Computed values

surface obtained by adding 3.4 HBr units per nm² to clean Si(100) with p(2×2) dimer buckling, recoil ejection of H from the surface, outward normal impulse on the hydrogen atom, bound to 1 surface silicon atom and recessed 0.62 Å from the highest atom, 1.18 nm² simulation cell at 0 K | r2SCAN molecular dynamics (remark: not checked against measurements) | estimated final outward KE of ejected H following a recoil of 3.719 eV: 0.09 eV | estimated final outward KE of ejected H following a recoil of 5.224 eV: 1.65 eV